Computed values

*Ta(CH3O)4(NH) → *Ta(CH3OH)(CH3O)3N on ε-TaN(10-11) (N-terminated) | RPBE//rev-vdW-DF2 | energy barrier for the surface reaction from the adsorbed initial state: 1.16 eV
one H2O molecule on free-standing monolayer h-BN with a triangular 16-atom hole (ten B and six N) whose 12 rim atoms are replaced by O, the relaxed defect's two sides differ, and one is called the upper | HSE06-D3(BJ) on r2SCAN+rVV10 geometries (remark: r2SCAN+rVV10 missed its lab check on the few such cases measured) | adsorption energy in the physisorption well on the upper side, negative if bound: -0.290 eV | E(in-pore minimum) − E(sheet) − E(free gas): -0.29 eV
diffusion of N toward the bulk at the Si/Ti-terminated TiSi(210) surface, axes b < c < a, the most weakly bound atom of an adsorbed layer of 5.1 N atoms/nm² (5 per cell), with the others left on the surface, from its most stable site up to 2.15 Å deep to that 2.15 to 4.3 Å deep | RPBE + harmonic transition-state theory on rescaled rev-vdW-DF2 geometries and vibrations (remark: not checked against measurements) | lg(k/s⁻¹) at 200 °C: -4.3 | lg(k/s⁻¹) at 300 °C: -1.3 | lg(k/s⁻¹) at 400 °C: 0.8
rock salt ZnO with Na on 4.17% of the cation sites and Y on 4.17% of the cation sites, stress-free, one quasi-random Zn44Na2Y2O48 cell | PBEsol (remark: the same calculation in HSE06 missed its lab check) | calculated bandgap (counting any defect levels): 1.03 eV
amorphous InGaZnO_x (In/Ga/Zn molar ratio 3/2/1), H atom (neighbours Ga at 1.59 Å (which has 3 O), In at 2.26 Å (6 O); nearest O at 2.35 and 2.47 Å) at interstitial H (charge -1; as H on metal; nearest metals Ga at 1.6 Å, In at 2.3 Å, Zn at 2.7 Å, In at 2.8 Å and In at 3.3 Å) | r2SCAN (remark: such values missed their lab check, which had only other elements; a learned potential made the glass; usually not the lowest form at this charge) | ²H quadrupole coupling C_Q (eQV_zz/h): 0.063 MHz | η (EFG): 0.22
bare Mo(110), surface Mo atom (bonded to H and 10 Mo; level with the adsorbate-free surface's top heavy atom; one of 2 alike) beside reacted SiH2(NHtBu)2 (split into C8H21N2Si (on Mo) and H (on Mo)), coverage 0.65 per nm² | PBEsol ΔSCF on r2SCAN+rVV10 geometries (remark: its lab check passed, but had no case like this; other products may be lower) | binding energy of the Mo 3d5/2 photoemission line (zero at the Fermi level, calibrated using one measured line): 227.70 eV | Mo 3d5/2 core-level shift with respect to the substrate line: -0.19 eV
ζ-diniobium pentoxide, As dopant on a Nb site | DD-RSH-CAM (remark: the carriers may be the host's own; a charge may not be stable) | charge-state transition level (2+/0) referenced to the VBM: 2.09 eV | charge-state transition level (2+/0) under the CBM: 2.73 eV
free-standing wurtzite (P6_3mc) AlN(10-10) slab with 6 cation layers, 1 Ga_Al in a bare 3×2 cell of 92 Å², dopants in the first cation layer | LDA on r2SCAN+rVV10 geometries (remark: not checked against measurements) | solution energy (taking up wurtzite GaN and giving off wurtzite AlN): -0.304 eV per Ga | Δ(E_vac,near − E_vac,far) on doping (faces near to and far from the dopants): 0.04 eV
the aqueous cleavage of the Cd-Se bond of Cd(OH)(H2O)2-SeH (a cluster model of CdSe) by H3PO4, 3 further explicit waters, etchant at 1 mol/L, direct path with no adduct | ωB97M-V/SMD//B3LYP-D4 (remark: this method missed its lab check; includes the metal's uptake of water; the metal may hold too few waters) | electronic complexation energy (reactant complex minus separated reactants): -139.9 kJ mol⁻¹ | electronic energy of the transition state relative to the separated reactants (2 Cd-O bonds form and Cd-Se breaks): -84.4 kJ/mol | electronic energy ΔE of the product complex referenced to the free reactants: -93.2 kJ mol⁻¹
otherwise clean Si(001)-2×1 with one C atom replacing the atom at the nearest equivalent top site not bonded to the site, reaction SiH3* → SiH2* + H* (decomposition of an adsorbed fragment; the group's H moves to a surface Si atom that is three or more bonds from its site) at the two atoms of one dimer (Si-SiH3 and Si-H), 2.36 nm² surface cell | rev-vdW-DF2//r2SCAN+rVV10 (remark: not checked against measurements; a bare dimer is flat rather than buckled in some state) | reaction energy (negative = exothermic): 0.75 eV | best-site reaction energy to the product, among the sites sampled: -0.70 eV
the aqueous equilibrium [TeO(HO2)2(OH)3]⁻ ⇌ [TeO2(HO2)2(OH)2]²⁻ + H⁺, ligand, in any protonation state: peroxide | ωB97M-V/SMD//B3LYP-D4 with 12 explicit outer waters plus a DLPNO-CCSD(T) correction found without them (remark: the same calculation in ωB97M-V/SMD missed its lab check; the method's mean absolute error on like measurements is 1.9 log units) | acid dissociation constant (pKa) at 25 °C: 9.1
monoclinic (P21/c) ZrO2 with Ge on 3.12% of the cation sites and Sn on 3.12% of the cation sites, stress-free, one quasi-random Zr30GeSnO64 cell | PBEsol (remark: not checked against measurements) | average high-frequency dielectric constant ε_∞: 5.28
individual Re atom on a free-standing 1H-WSe2 monolayer in which O occupies one Se site of the upper Se plane | RPBE on r2SCAN+rVV10 geometries (remark: the same calculation in r2SCAN+rVV10 missed its lab check; a lower state that displaces an atom of the sheet isn't counted) | E_ads at the most favorable site, referenced to the isolated atom, positive for binding: 1.73 eV | energy of the most strongly bound site measured from the adatom state on the pristine sheet: -1.66 eV
I-covered W(110) at a coverage of 10.6 I atoms/nm², starting from the clean surface, reaction HI(g) → I(surface) + 1/2 H2(g), 0.85 nm² surface cell | rev-vdW-DF2//r2SCAN+rVV10 (remark: r2SCAN+rVV10 missed its lab check; a rebuilt layer, which a real surface needn't reach) | mean energy of reaction for building up this coverage from zero: -1.33 eV
isolated Ta adatom on Ru(0001) under 3% biaxial compressive strain | transition-state theory on PBEsol with r2SCAN+rVV10's prefactor (remark: not checked against measurements) | per-path rate constant for hopping in the lowest-barrier direction at 25 °C: 5700 s⁻¹ | per-path rate constant for hopping in the lowest-barrier direction at 100 °C: 300000 s⁻¹ | per-path rate constant for hopping in the lowest-barrier direction at 250 °C: 2.8e+07 s⁻¹ | per-path rate constant for hopping in the lowest-barrier direction at 400 °C: 3.4e+08 s⁻¹
zirconium(III) nitride (space group Fm-3m), vacancy-mediated migration of Rh, occupying the N lattice site, associated with a missing N atom | RPBE on r2SCAN geometries (remark: the same calculation in r2SCAN missed its lab check) | activation energy of diffusion at a fixed vacancy concentration: 3.02 eV